HSE06 on r2SCAN geometries gives an O atom (bonded to 3 In and 1 Zn; 3.99 Å from the defect) at interstitial H (charge -1; as H on metal; nearest metals In at 1.9 Å, In at 2.1 Å, Zn at 2.7 Å, Zn at 2.9 Å and In at 3.1 Å) in amorphous multicomponent oxide with In, Ga and Zn cations in a mole ratio of 5:1:6 (remark: such values missed their lab check; a learned potential made the glass; usually not the lowest form at this charge) a quadrupole coupling C_Q of ¹⁷O of -3.31 MHz.

HSE06 on r2SCAN geometries gives an O atom (bonded to 1 In and 2 Ga; 3.84 Å from the defect) at interstitial H (charge -1; as a hydroxyl; nearest metals Ga at 2.4 Å, Ga at 2.7 Å, In at 2.7 Å, Ga at 2.8 Å and In at 3.2 Å) in In-Ga-O in the amorphous phase (In:Ga at. ratio 1:5) (remark: such values missed their lab check; a learned potential made the glass; it may ionize in a larger cell; metals trap two of the electrons, and in HSE06 such forms are almost never as stable as charge +1) a quadrupole coupling C_Q of ¹⁷O of 4.73 MHz.

HSE06 on r2SCAN geometries predicts that an O atom (bonded to 3 Ga at 1.84 to 1.92 Å) in Ga-Zn-O in the amorphous phase (Ga:Zn at. ratio 5:1) (defect-free, melt-quenched sample 4) (remark: such values missed their lab check; a learned potential made the glass) has a quadrupole coupling C_Q of ¹⁷O of 6.40 MHz.

LAK on r2SCAN geometries gives an O atom (bonded to 1 In, 1 Ga and 1 Zn; 2.31 Å from the defect) at an O vacancy holding two H (charge +2; as one H on metal and a hydroxyl; the missing O was bonded to 2 In and 1 Ga; nearest metals In at 2.0 Å, In at 2.1 Å, Ga at 2.8 Å, Ga at 3.0 Å and Ga at 3.4 Å) in amorphous In-Ga-Zn oxide (In:Ga:Zn = 3:2:1) (remark: such values missed their lab check; a learned potential made the glass; the sign means little, as η is near 1) a quadrupole coupling C_Q of ¹⁷O of -4.69 MHz.

DFT (r2SCAN) predicts that an O atom (bonded to 1 Ga and 2 Zn; 2.83 Å from the defect) at an O vacancy holding two H (charge +2; as one H on metal and a hydroxyl; the missing O was bonded to 1 Ga and 3 Zn; nearest metals Zn at 1.9 Å, Zn at 2.0 Å, Zn at 2.3 Å, Ga at 3.1 Å and Zn at 3.4 Å) in amorphous multicomponent oxide with In, Ga and Zn cations in a mole ratio of 2:1:3 (remark: such values missed their lab check; a learned potential made the glass) has a quadrupole coupling C_Q of ¹⁷O of 4.08 MHz and a field-gradient asymmetry η of 0.41.

LAK on r2SCAN geometries gives an O atom (bonded to 2 Ga and 1 Zn; 3.03 Å from the defect) at interstitial H (charge +1; as a hydroxyl; nearest metals Ga at 2.3 Å, Ga at 2.5 Å, Ga at 2.5 Å, Ga at 2.9 Å and Zn at 3.0 Å) in amorphous multicomponent oxide with In, Ga and Zn cations in a mole ratio of 2:3:1 (remark: such values missed their lab check; a learned potential made the glass; includes a lasting rearrangement of the glass) a quadrupole coupling C_Q of ¹⁷O of 4.83 MHz.

DFT (r2SCAN) predicts that an O atom (bonded to 3 In and 1 Zn; 3.29 Å from the defect) at interstitial H (charge -1; as a hydroxyl; nearest metals Zn at 2.4 Å, In at 2.5 Å, Zn at 2.7 Å, In at 2.9 Å and In at 3.0 Å) in amorphous In-Ga-Zn oxide (In:Ga:Zn = 2:1:2) (remark: such values missed their lab check; a learned potential made the glass; it may ionize in a larger cell; metals trap two of the electrons, and in HSE06 such forms are almost never as stable as charge +1) has a quadrupole coupling C_Q of ¹⁷O of 2.25 MHz and a field-gradient asymmetry η of 0.65.

HSE06 on r2SCAN geometries predicts that an O atom (bonded to 2 Ga and 2 Zn at 1.89 to 2.11 Å) in Ga-Zn-O in the amorphous phase (Ga:Zn at. ratio 1:1) (defect-free, melt-quenched sample 7) (remark: such values missed their lab check; a learned potential made the glass) has a quadrupole coupling C_Q of ¹⁷O of 2.80 MHz.

HSE06 on r2SCAN geometries gives an O atom (bonded to 4 In at 2.10 to 2.26 Å) in In-Zn-O in the amorphous phase (In:Zn at. ratio 5:1) (defect-free, melt-quenched sample 4) (remark: such values missed their lab check; a learned potential made the glass) a quadrupole coupling C_Q of ¹⁷O of 1.45 MHz.

HSE06 on r2SCAN geometries predicts that an O atom (bonded to 3 In; 2.76 Å from the defect) (the higher in coupling of 2 such) at an O vacancy holding one H (charge +1; as H on metal; the missing O was bonded to 2 In and 1 Ga; nearest metals Ga at 1.9 Å, In at 2.1 Å, In at 2.2 Å, In at 3.4 Å and In at 3.6 Å) in amorphous In-Ga oxide (In:Ga = 2:1) (remark: such values missed their lab check; a learned potential made the glass) has a quadrupole coupling C_Q of ¹⁷O of 4.03 MHz.

DFT (r2SCAN) gives an O atom (bonded to 2 In, 1 Ga and 1 Zn; to 1 In, 1 Ga and 1 Zn without the defect; 3.53 Å from the defect) at an O vacancy with one H 2.5 Å away (charge -1; as H on metal; the missing O was bonded to 1 In and 2 Zn; the metals nearest to the vacant site are Zn at 1.2 Å, In at 1.9 Å, Zn at 2.8 Å, Ga at 3.1 Å and Ga at 3.4 Å) in amorphous InGaZnO4 of low density (5.24 g/cm³) (remark: such values missed their lab check; a learned potential made the glass; metals trap two of the electrons, and in HSE06 such forms are almost never as stable as charge +1; the sign means little, as η is near 1) a quadrupole coupling C_Q of ¹⁷O of 2.33 MHz and a field-gradient asymmetry η of 0.92.

HSE06 on r2SCAN geometries predicts that an O atom (bonded to 4 Zn; 3.06 Å from the defect) at interstitial H (charge -1; as H on metal; nearest metals Zn at 1.7 Å, Zn at 1.7 Å, Zn at 2.6 Å, In at 2.6 Å and In at 3.3 Å) in In-Zn-O in the amorphous phase (In:Zn at. ratio 1:5) (remark: such values missed their lab check; a learned potential made the glass; usually not the lowest form at this charge) has a quadrupole coupling C_Q of ¹⁷O of -2.57 MHz.

LAK on r2SCAN geometries gives an O atom (bonded to 2 In and 2 Zn; 3.93 Å from the defect) at an O vacancy with one H 2.9 Å away (charge -1; as H on metal; the missing O was bonded to 2 In, 1 Ga and 1 Zn; the metals nearest to the vacant site are In at 1.4 Å, Ga at 1.7 Å, In at 2.5 Å, Zn at 2.5 Å and In at 3.6 Å) in amorphous In-Ga-Zn oxide (In:Ga:Zn = 3:1:1) (remark: such values missed their lab check; a learned potential made the glass; metals trap two of the electrons, and in HSE06 such forms are almost never as stable as charge +1) a quadrupole coupling C_Q of ¹⁷O of -2.09 MHz.

DFT (r2SCAN) predicts that an O atom (bonded to 2 In and 2 Zn; 3.85 Å from the defect) at an O vacancy (charge +2; the missing O was bonded to 3 In and 1 Zn; nearest metals In at 2.0 Å, Zn at 2.3 Å, In at 2.4 Å, In at 2.7 Å and In at 3.5 Å) in In-Zn-O in the amorphous phase (In:Zn at. ratio 1:3) (remark: such values missed their lab check; a learned potential made the glass; includes a lasting rearrangement of the glass) has a quadrupole coupling C_Q of ¹⁷O of 1.61 MHz and a field-gradient asymmetry η of 0.71.

LAK on r2SCAN geometries gives an O atom (bonded to 1 Ga and 2 Zn; 2.99 Å from the defect) at interstitial H (charge -1; as H on metal; nearest metals Ga at 1.6 Å, Ga at 2.4 Å, Zn at 3.0 Å, Zn at 3.2 Å and Zn at 3.3 Å) in Ga-Zn-O in the amorphous phase (Ga:Zn at. ratio 1:2) (remark: such values missed their lab check; a learned potential made the glass; usually not the lowest form at this charge; includes a lasting rearrangement of the glass) a quadrupole coupling C_Q of ¹⁷O of 4.61 MHz.

DFT (r2SCAN) predicts that an O atom (bonded to 2 In and 2 Zn; 3.59 Å from the defect) at interstitial H (charge -1; as H on metal; nearest metals Zn at 1.7 Å, Zn at 1.7 Å, Zn at 2.6 Å, Zn at 2.7 Å and Zn at 2.9 Å) in In-Zn-O in the amorphous phase (In:Zn at. ratio 1:2) (remark: such values missed their lab check; a learned potential made the glass; usually not the lowest form at this charge; includes a lasting rearrangement of the glass; the sign means little, as η is near 1) has a quadrupole coupling C_Q of ¹⁷O of 1.83 MHz and a field-gradient asymmetry η of 0.95.

HSE06 on r2SCAN geometries predicts that an O atom (bonded to 2 Ga and 1 Zn; 3.06 Å from the defect) at an O vacancy holding one H (charge +1; as H on metal; the missing O was bonded to 2 Ga and 1 Zn; nearest metals Zn at 1.7 Å, Ga at 1.8 Å, Ga at 3.1 Å, Ga at 3.3 Å and Ga at 3.3 Å) in amorphous Ga-Zn oxide (Ga:Zn = 2:1) (remark: such values missed their lab check; a learned potential made the glass) has a quadrupole coupling C_Q of ¹⁷O of -4.69 MHz.

LAK on r2SCAN geometries predicts that an O atom (neighbours Ga at 1.89 Å (which has 4 O), Ga at 1.91 Å (4 O), Ga at 1.92 Å (4 O); 1.83 Å from the defect) at an O vacancy holding one H (charge +1; as H on metal; the missing O was bonded to 1 In and 3 Ga; nearest metals Ga at 1.9 Å, Ga at 1.9 Å, Ga at 2.2 Å, In at 2.3 Å and Ga at 3.4 Å) in amorphous In-Ga oxide (In:Ga = 1:2) (remark: such values missed their lab check; a learned potential made the glass) has a quadrupole coupling C_Q of ¹⁷O of 4.77 MHz and a field-gradient asymmetry η of 0.46.

DFT (r2SCAN) gives an O atom (bonded to 2 In and 2 Zn; 3.65 Å from the defect) at an O vacancy holding two H (charge +2; as one H on metal and a hydroxyl; the missing O was bonded to 2 In and 2 Zn; nearest metals In at 1.9 Å, Zn at 2.1 Å, Zn at 2.2 Å, In at 2.6 Å and Zn at 3.7 Å) in amorphous In-Ga-Zn oxide (In:Ga:Zn = 5:1:3) (remark: such values missed their lab check; a learned potential made the glass) a quadrupole coupling C_Q of ¹⁷O of 2.42 MHz and a field-gradient asymmetry η of 0.54.

DFT (r2SCAN) predicts that an O atom (bonded to 2 In, 1 Ga and 1 Zn; 3.99 Å from the defect) at interstitial H (charge -1; as a hydroxyl; nearest metals In at 2.6 Å, In at 2.7 Å, In at 2.8 Å, Zn at 3.2 Å and In at 3.2 Å) in amorphous In-Ga-Zn oxide (In:Ga:Zn = 4:1:1) (remark: such values missed their lab check; a learned potential made the glass; it may ionize in a larger cell; metals trap two of the electrons, and in HSE06 such forms are almost never as stable as charge +1) has a quadrupole coupling C_Q of ¹⁷O of -3.35 MHz and a field-gradient asymmetry η of 0.45.

DFT (r2SCAN) predicts that an O atom (bonded to 1 Ga and 2 Zn; 3.18 Å from the defect) at an O vacancy with one H 3.8 Å away (charge -1; as H on metal; the missing O was bonded to 3 Ga; the metals nearest to the vacant site are Ga at 1.4 Å, In at 2.1 Å, Zn at 2.4 Å, Ga at 3.3 Å and Ga at 3.4 Å) in amorphous multicomponent oxide with In, Ga and Zn cations in a mole ratio of 1:3:2 (remark: such values missed their lab check; a learned potential made the glass; metals trap two of the electrons, and in HSE06 such forms are almost never as stable as charge +1) has a quadrupole coupling C_Q of ¹⁷O of 5.78 MHz and a field-gradient asymmetry η of 0.54.

DFT (r2SCAN) predicts that an O atom (bonded to 2 In and 2 Zn; 2.95 Å from the defect) at an O vacancy (charge +2; the missing O was bonded to 4 In and 1 Zn; nearest metals Zn at 2.3 Å, In at 2.4 Å, In at 2.4 Å, In at 2.5 Å and In at 2.8 Å) in In-Zn-O in the amorphous phase (In:Zn at. ratio 2:1) (remark: such values missed their lab check; a learned potential made the glass; includes a lasting rearrangement of the glass; the sign means little, as η is near 1) has a quadrupole coupling C_Q of ¹⁷O of -2.10 MHz and a field-gradient asymmetry η of 0.98.

HSE06 on r2SCAN geometries predicts that an O atom (bonded to 1 In and 2 Ga; to 2 In and 1 Ga without the defect; 3.24 Å from the defect) at interstitial H (charge +1; as a hydroxyl; nearest metals Ga at 2.5 Å, In at 2.6 Å, Ga at 2.6 Å, Ga at 2.7 Å and In at 2.8 Å) in amorphous In-Ga oxide (In:Ga = 1:1) (remark: such values missed their lab check; a learned potential made the glass; includes a lasting rearrangement of the glass) has a quadrupole coupling C_Q of ¹⁷O of 5.46 MHz.

DFT (r2SCAN) gives an O atom (bonded to 1 Ga and 3 Zn; 3.17 Å from the defect) at an O vacancy holding one H (charge +1; as H on metal; the missing O was bonded to 1 Ga and 3 Zn; nearest metals Ga at 1.7 Å, Zn at 2.0 Å, Zn at 2.3 Å, Zn at 2.4 Å and Zn at 3.4 Å) in Ga-Zn-O in the amorphous phase (Ga:Zn at. ratio 1:5) (remark: such values missed their lab check; a learned potential made the glass) a quadrupole coupling C_Q of ¹⁷O of 3.01 MHz and a field-gradient asymmetry η of 0.12.